DFT results

formula	symmetry	case	method	remark	result
Al2 Cl5 F1	-	atomically thin sheet	HSE06@PBE	-	calculated band gap 6.75 eV
Ge1 Si3 Ti1 V1	C2, #5	(100) surface plane, 4.2 Å thick film	GGA-PBE	-	mean distance to the nearest neighbour 2.506 Å; distance between the film's outermost nuclei 2.712 Å; shortest distance between two atoms 2.475 Å
C1 N1 Nb1 Ta1	R3m, #160	-	r²SCAN	-	density of states within about 0.4 eV of the Fermi level 0.283 states/eV per atom
BiBr3	C2/m	sheet, 1 layer	PBEsol+D3(BJ)	-	electron effective mass 0.50 electron masses
boron arsenide (BAs)	P6_3/mmc, #194	atomically thin sheet, thickness of 4 layers	optB88-vdW	-	electron affinity 4.98 eV
Pd1 Ru1 Si4	R-3m, #166	neutral V_Ru, supercell of 24 atoms	r²SCAN	-	density of states within about 0.4 eV of the Fermi level 0.321 states/eV per atom
Hf2 S6 Ti1	C2/m, #12	atomically thin sheet, layer count 1	optB86b-vdW	-	electron affinity 5.72 eV
Al2 Ga1 In1 N4	I-4, #82	Zn_Al (site 2 of 2), substituted fraction x = 1/8	GGA-PBE	-	lattice constant a 4.611 Å; lattice constant c 9.202 Å; mean distance from the doped site to its 4 nearest neighbours 2.042 Å; change in volume per atom 1.035 %
Zr2Al	I4/mcm	neutral Al vacancy, under -0.8% of biaxial strain in the (001) plane, 24-atom cell, Zr-rich	GGA-PBE	doubtful: it includes the strain energy of another functional's geometry	formation energy 1.07 eV
Ag2 Sr1	-	(110) slab, thickness: approx. 8 Å	r²SCAN	-	work function 3.21 eV
S1 Se1 Sr2	P4/mmm, #123	-	PET-OMAD-S+D3(BJ) (machine-learned potential)	-	shear modulus (Hill average) 31.62 GPa; Young's modulus (Hill average) 78.51 GPa; energy of mixing from SrSe and SrS in the Fm-3m structure 13.84 meV/atom; Poisson's ratio (Hill average) 0.241; longitudinal speed of sound in a polycrystal 4.599 km/s; transverse speed of sound in a polycrystal 2.685 km/s
Y3Ag3Pb2Si	P-62m	-	r²SCAN	doubtful: the average over energy may be far from the value at the Fermi level itself, and can even change the other way	density of states within about 0.4 eV of the Fermi level 0.178 states/eV per atom
Sb2 Zn1	Pa-3, #205	(001) surface plane, 16.4 Å thick film	PBE+rVV10L	-	density of states within about 0.2 eV of the Fermi level 0.412 states/eV per atom
Ge5 Sn1	P3m1, #156	neutral V_Ge (site 3 of 5), supercell of 24 atoms	GGA-PBEsol	-	mean outward shift of the defect site's first shell of neighbours -0.457 Å; largest shift of a host atom 1.080 Å
Au1 Ga1 In1	F-43m, #216	neutral V_In, supercell of 24 atoms	GGA-PBEsol	-	mean outward shift of the defect site's first shell of neighbours -0.098 Å; largest shift of a host atom 0.098 Å
Be1 S3 Zn2	P3m1, #156	(11-20) surface plane, 5.5 Å thick film	LDA	-	ionization energy 6.42 eV